DFT results

Crystal & Case & Method & On-site force constant of C (in any direction) [eV/Å²] \\
\hline
rock-salt MgO & oxygen-site carbon (C_O), charge state -2 & GGA-PBEsol & 21.6 \\